DFT results

amorphous Ga-Zn oxide (Ga:Zn = 2:1), O atom (bonded to 3 Ga and 1 Zn; 3.23 Å from the defect) at interstitial H (charge -1; as H on metal; nearest metals Zn at 1.7 Å, Zn at 1.8 Å, Zn at 1.9 Å, Ga at 3.1 Å and Ga at 3.5 Å)
functional: LAK on r2SCAN geometries
remark: such values missed their lab check; a learned potential made the glass; usually not the lowest form at this charge; includes a lasting rearrangement of the glass
quadrupole coupling C_Q of ¹⁷O: -1.88 MHz

InGaZnO4 (amorphous, quench rate = 270 K/ps), O atom (bonded to 2 In, 1 Ga and 1 Zn; 2.87 Å from the defect) at an O vacancy holding one H (charge +1; as H on metal; the missing O was bonded to 2 In and 2 Zn; nearest metals In at 1.9 Å, In at 2.4 Å, Zn at 2.8 Å, Zn at 2.8 Å and Zn at 3.0 Å)
functional: HSE06 on r2SCAN geometries
remark: such values missed their lab check; a learned potential made the glass
quadrupole coupling C_Q of ¹⁷O: -3.49 MHz

amorphous oxide with a metal composition of In:Ga:Zn = 3:1:2, O atom (bonded to 2 In and 1 Zn at 1.92 to 2.13 Å), defect-free, quenched sample 2
functional: LAK on r2SCAN geometries
remark: such values missed their lab check; a learned potential made the glass; the sign means little, as η is near 1
quadrupole coupling C_Q of ¹⁷O: 4.96 MHz

amorphous In2O3, O atom (bonded to 3 In; 3.83 Å from the defect) (the higher in coupling of 2 such) at an O vacancy (charge +2; the missing O was bonded to 3 In; nearest metals In at 2.4 Å, In at 2.6 Å, In at 2.8 Å, In at 3.8 Å and In at 3.9 Å)
functional: HSE06 on r2SCAN geometries
remark: such values missed their lab check; a learned potential made the glass
quadrupole coupling C_Q of ¹⁷O: 5.76 MHz

non-crystalline In-Zn oxide of metal composition In:Zn = 1:3, O atom (neighbours Zn at 1.86 Å (which has 4 O), Zn at 1.91 Å (4 O), Zn at 1.98 Å (4 O); 3.08 Å from the defect) at an O vacancy holding one H (charge +1; as H on metal; the missing O was bonded to 1 In and 3 Zn; nearest metals Zn at 1.9 Å, In at 2.1 Å, Zn at 2.3 Å, Zn at 2.8 Å and Zn at 3.2 Å)
functional: r²SCAN
remark: such values missed their lab check; a learned potential made the glass
quadrupole coupling C_Q of ¹⁷O: -4.06 MHz
field-gradient asymmetry η: 0.77

non-crystalline In-Ga oxide of metal composition In:Ga = 2:1, O atom (bonded to 3 In and 1 Ga; 3.02 Å from the defect) at an O vacancy holding two H (charge 0; as two H on metals; the missing O was bonded to 4 In; nearest metals In at 2.1 Å, In at 2.2 Å, In at 2.6 Å, In at 2.6 Å and In at 3.5 Å)
functional: HSE06 on r2SCAN geometries
remark: such values missed their lab check; a learned potential made the glass
quadrupole coupling C_Q of ¹⁷O: -4.20 MHz

amorphous In-Ga-Zn oxide (In:Ga:Zn = 4:2:3), O atom (bonded to 2 In and 1 Ga; 3.60 Å from the defect) at an O vacancy holding one H (charge -1; as H on metal; the missing O was bonded to 1 In, 1 Ga and 2 Zn; nearest metals Zn at 1.6 Å, In at 2.0 Å, In at 2.2 Å, Zn at 2.3 Å and Ga at 3.0 Å)
functional: HSE06 on r2SCAN geometries
remark: such values missed their lab check; a learned potential made the glass; it may ionize in a larger cell; metals trap two of the electrons, and in HSE06 such forms are almost never as stable as charge +1; the sign means little, as η is near 1
quadrupole coupling C_Q of ¹⁷O: 5.29 MHz

amorphous oxide with a metal composition of In:Ga:Zn = 2:1:1, O atom (bonded to 1 In and 2 Ga; 2.79 Å from the defect) at an O vacancy (charge +2; the missing O was bonded to 1 In, 1 Ga and 2 Zn; nearest metals Zn at 1.9 Å, Ga at 2.0 Å, In at 2.0 Å, Zn at 2.7 Å and Zn at 3.7 Å)
functional: r²SCAN
remark: such values missed their lab check; a learned potential made the glass; includes a lasting rearrangement of the glass
quadrupole coupling C_Q of ¹⁷O: 5.16 MHz
field-gradient asymmetry η: 0.89

amorphous oxide with a metal composition of In:Ga:Zn = 1:1:4, O atom (bonded to 1 Ga and 2 Zn at 1.80 to 1.96 Å), defect-free, quenched sample 3
functional: r²SCAN
remark: such values missed their lab check; a learned potential made the glass
quadrupole coupling C_Q of ¹⁷O: 5.10 MHz
field-gradient asymmetry η: 0.23

amorphous Ga2O3, O atom (bonded to 3 Ga at 1.86 to 1.96 Å), defect-free, quenched sample 4
functional: LAK on r2SCAN geometries
remark: such values missed their lab check; a learned potential made the glass
quadrupole coupling C_Q of ¹⁷O: 5.44 MHz

amorphous oxide with a metal composition of In:Ga:Zn = 10:1:1, O atom (bonded to 2 In and 1 Ga at 1.84 to 2.08 Å), defect-free, quenched sample 4
functional: r²SCAN
remark: such values missed their lab check; a learned potential made the glass
quadrupole coupling C_Q of ¹⁷O: 5.89 MHz
field-gradient asymmetry η: 0.31

non-crystalline In-Ga oxide of metal composition In:Ga = 3:1, O atom (bonded to 3 In and 1 Ga; 2.82 Å from the defect) at an O vacancy holding one H (charge +1; as H on metal; the missing O was bonded to 3 In and 1 Ga; nearest metals In at 2.0 Å, In at 2.2 Å, In at 2.3 Å, Ga at 2.9 Å and In at 3.7 Å)
functional: HSE06 on r2SCAN geometries
remark: such values missed their lab check; a learned potential made the glass
quadrupole coupling C_Q of ¹⁷O: 2.98 MHz

amorphous oxide with a metal composition of In:Ga:Zn = 5:1:3, O atom (bonded to 3 In and 1 Zn; 3.52 Å from the defect) at interstitial H (charge +1; as a hydroxyl; nearest metals In at 2.5 Å, In at 2.5 Å, In at 3.0 Å, In at 3.0 Å and In at 3.0 Å)
functional: r²SCAN
remark: such values missed their lab check; a learned potential made the glass
quadrupole coupling C_Q of ¹⁷O: 2.16 MHz
field-gradient asymmetry η: 0.56

amorphous In-Ga oxide (In:Ga = 1:2), O atom (bonded to 2 In and 1 Ga; 2.76 Å from the defect) at an O vacancy holding two H (charge 0; as two H on metals; the missing O was bonded to 1 In and 2 Ga; nearest metals Ga at 1.9 Å, In at 2.4 Å, In at 3.1 Å, Ga at 3.3 Å and Ga at 3.4 Å)
functional: LAK on r2SCAN geometries
remark: such values missed their lab check; a learned potential made the glass; includes a lasting rearrangement of the glass
quadrupole coupling C_Q of ¹⁷O: 6.01 MHz

amorphous oxide with a metal composition of In:Ga:Zn = 2:1:2, O atom (bonded to 2 In and 2 Zn; 2.95 Å from the defect) at an O vacancy (charge 0; the missing O was bonded to 2 Ga and 1 Zn; nearest metals Ga at 1.4 Å, Ga at 1.7 Å, Zn at 2.0 Å, Zn at 3.0 Å and In at 3.2 Å)
functional: LAK on r2SCAN geometries
remark: such values missed their lab check; a learned potential made the glass
quadrupole coupling C_Q of ¹⁷O: -3.29 MHz

non-crystalline In-Ga oxide of metal composition In:Ga = 1:1, O atom (bonded to 2 In and 1 Ga; 2.73 Å from the defect) at interstitial H (charge +1; as a hydroxyl; nearest metals In at 2.7 Å, In at 2.7 Å, Ga at 2.8 Å, In at 2.8 Å and In at 2.9 Å)
functional: LAK on r2SCAN geometries
remark: such values missed their lab check; a learned potential made the glass; includes a lasting rearrangement of the glass
quadrupole coupling C_Q of ¹⁷O: 4.67 MHz

non-crystalline In-Ga oxide of metal composition In:Ga = 1:5, O atom (bonded to 3 Ga; 3.88 Å from the defect) at interstitial H (charge -1; as H on metal; nearest metals Ga at 1.6 Å, Ga at 2.0 Å, Ga at 2.4 Å, In at 3.1 Å and Ga at 3.2 Å)
functional: r²SCAN
remark: such values missed their lab check; a learned potential made the glass; usually not the lowest form at this charge
quadrupole coupling C_Q of ¹⁷O: 3.65 MHz
field-gradient asymmetry η: 0.75

amorphous oxide with a metal composition of In:Ga:Zn = 1:3:2, O atom (bonded to 1 In, 1 Ga and 1 Zn at 1.86 to 2.16 Å), defect-free, quenched sample 3
functional: LAK on r2SCAN geometries
remark: such values missed their lab check; a learned potential made the glass
quadrupole coupling C_Q of ¹⁷O: 4.79 MHz

non-crystalline Ga-Zn oxide of metal composition Ga:Zn = 1:2, O atom (bonded to 1 Ga and 2 Zn at 1.85 to 1.94 Å), defect-free, quenched sample 1
functional: LAK on r2SCAN geometries
remark: such values missed their lab check; a learned potential made the glass
quadrupole coupling C_Q of ¹⁷O: 4.65 MHz

amorphous oxide with a metal composition of In:Ga:Zn = 1:2:1, O atom (bonded to 2 In and 2 Zn; 3.90 Å from the defect) at an O vacancy holding two H (charge 0; as two H on metals; the missing O was bonded to 1 In, 2 Ga and 1 Zn; nearest metals Zn at 1.9 Å, Ga at 2.0 Å, In at 2.2 Å, Ga at 3.0 Å and Ga at 3.2 Å)
functional: r²SCAN
remark: such values missed their lab check; a learned potential made the glass; includes a lasting rearrangement of the glass
quadrupole coupling C_Q of ¹⁷O: -1.75 MHz
field-gradient asymmetry η: 0.17

amorphous oxide with a metal composition of In:Ga:Zn = 1:4:1, O atom (bonded to 1 In and 3 Ga at 1.87 to 2.34 Å), defect-free, quenched sample 1
functional: r²SCAN
remark: such values missed their lab check; a learned potential made the glass
quadrupole coupling C_Q of ¹⁷O: 3.58 MHz
field-gradient asymmetry η: 0.84

amorphous oxide with a metal composition of In:Ga:Zn = 1:1:2, O atom (bonded to 2 Ga and 1 Zn at 1.84 to 1.95 Å), defect-free, quenched sample 5
functional: LAK on r2SCAN geometries
remark: such values missed their lab check; a learned potential made the glass
quadrupole coupling C_Q of ¹⁷O: 4.72 MHz

amorphous oxide with a metal composition of In:Ga:Zn = 2:2:1, O atom (bonded to 1 In, 1 Ga and 1 Zn at 1.85 to 2.10 Å), defect-free, quenched sample 3
functional: r²SCAN
remark: such values missed their lab check; a learned potential made the glass
quadrupole coupling C_Q of ¹⁷O: 5.03 MHz
field-gradient asymmetry η: 0.04

non-crystalline In-Zn oxide of metal composition In:Zn = 1:2, O atom (bonded to 3 In and 1 Zn at 2.11 to 2.18 Å), defect-free, quenched sample 1
functional: HSE06 on r2SCAN geometries
remark: such values missed their lab check; a learned potential made the glass; the sign means little, as η is near 1
quadrupole coupling C_Q of ¹⁷O: 2.34 MHz